First-principles data

Calculations on FeCo₃Ni₃ in No. 107 with DFT (r2SCAN) yield a formation energy per atom of -0.03 eV atom⁻¹.
With DFT (r2SCAN), we obtain for Nb₂Re₂S₇Te in No. 6 (remark: doubtful: it includes the strain energy of another functional's geometry) a formation energy per atom of -0.88 eV atom⁻¹.
Calculations on Sn₄C₂TeSe in No. 187 with hybrid DFT (HSE06) yield a formation energy per atom of 0.71 eV atom⁻¹.
With DFT-LDA, we obtain for C₁₀H₈P₃O₆V in No. 5 (remark: doubtful: it includes the strain energy of another functional's geometry) a formation energy per atom of -0.42 eV atom⁻¹.
With PET-OMat-S (machine-learned potential), we obtain for YCo₂Sb₂ in No. 139 a formation energy per atom of -0.37 eV atom⁻¹.
Calculations on CaLa₂PbO₆ in No. 148 with RPA@r2SCAN yield a formation energy per atom of -2.75 eV atom⁻¹.
Calculations on Fe5RuPd4 in Cmmm with MACE-MPA-0 (machine-learned potential) yield a formation energy per atom of 0.02 eV atom⁻¹.
Calculations on BaRhCoSnSi in No. 44 with DFT (PBEsol) yield a formation energy per atom of -0.54 eV atom⁻¹.
With PET-OMat-S (machine-learned potential), we obtain for Sr₂RuPd₃Ga₄ in No. 115 a formation energy per atom of -0.61 eV atom⁻¹.
Calculations on Ti₃MoSi₄ in No. 47 with DFT (PBEsol) yield a formation energy per atom of -0.51 eV atom⁻¹.
With DFT (PBEsol), we obtain for Ba₃MoO₆ in No. 12 a formation energy per atom of -2.68 eV atom⁻¹.
With rev-vdW-DF2, we obtain for In₅Ga₃Te₄Se₄ in No. 156 a formation energy per atom of -0.36 eV atom⁻¹.
With DFT (PBEsol), we obtain for Co₂PtPdNi₄ in No. 25 a formation energy per atom of 0.01 eV atom⁻¹.
Calculations on MgCd₂Sc₆In₃ in No. 12 with r2SCAN+SOC yield a formation energy per atom of -0.43 eV atom⁻¹.
With TM, we obtain for BaAgGa3 in I4mm (remark: doubtful: the cell isn't fully relaxed) a formation energy per atom of -0.38 eV atom⁻¹.
Calculations on NiCu₆Al₇ in No. 10 with MACE-MPA-0 (machine-learned potential) (remark: doubtful: it relaxed to a cell whose proportions differ from the given one's by over 8%) yield a formation energy per atom of -0.24 eV atom⁻¹.
With r2SCAN+D3(BJ), we obtain for HfZrVSe₆ in No. 146 a formation energy per atom of -1.28 eV atom⁻¹.
With optB86b-vdW, we obtain for HgIrF₆ in No. 148 (remark: doubtful: it includes the strain energy of another functional's geometry) a formation energy per atom of -1.50 eV atom⁻¹.
With GAM, we obtain for MgHfPb₂O₆ in No. 216 a formation energy per atom of -1.39 eV atom⁻¹.
Calculations on ZrHg₂Sb in No. 119 with DFT (r2SCAN) yield a formation energy per atom of -0.14 eV atom⁻¹.
Calculations on BaMnAs₂O₈ in No. 12 with hybrid DFT (HSE06) yield a formation energy per atom of -1.78 eV atom⁻¹.
With TPSS, we obtain for GaAl₄P₂As₃ in No. 160 (remark: doubtful: it includes the strain energy of another functional's geometry) a formation energy per atom of -0.51 eV atom⁻¹.
Calculations on Sn₂Te in No. 63 with DFT (r2SCAN) (remark: doubtful: it includes the strain energy of another functional's geometry) yield a formation energy per atom of 0.11 eV atom⁻¹.
With MS1, we obtain for Zn₂AuAl in No. 123 a formation energy per atom of -0.10 eV atom⁻¹.
With LAK, we obtain for Mo₃Ir₂NiSi₃ in No. 156 (remark: doubtful: it includes the strain energy of another functional's geometry) a formation energy per atom of 0.00 eV atom⁻¹.
Calculations on NbS₂ (niobium disulphide) in No. 186 with rev-vdW-DF2 yield a formation energy per atom of -1.18 eV atom⁻¹. Experimentally, NbS2 (phase not stated) has a formation enthalpy of -356 kJ/mol (298.15 K).
Calculations on Ba₄YSbSe₈ in No. 65 with MACE-MPA-0 (machine-learned potential) yield a formation energy per atom of -1.49 eV atom⁻¹.
Calculations on EuPtAl₂ in No. 160 with DFT (PBEsol) yield a formation energy per atom of -0.77 eV atom⁻¹.
Calculations on In₃Au₂P₅ in No. 123 with DFT (r2SCAN) yield a formation energy per atom of 0.15 eV atom⁻¹.
With hybrid DFT (HSE06), we obtain for Ti₃Ru₃Si₂Ge in No. 174 (remark: doubtful: it includes the strain energy of another functional's geometry) a formation energy per atom of -0.94 eV atom⁻¹.
Calculations on BaVSe₂H in No. 123 with LAK (remark: not the ground state; doubtful: it includes the strain energy of another functional's geometry) yield a formation energy per atom of -1.13 eV atom⁻¹.
With LAK, we obtain for Y₂PdZnO₆ in No. 148 (remark: doubtful: it includes the strain energy of another functional's geometry) a formation energy per atom of -2.44 eV atom⁻¹.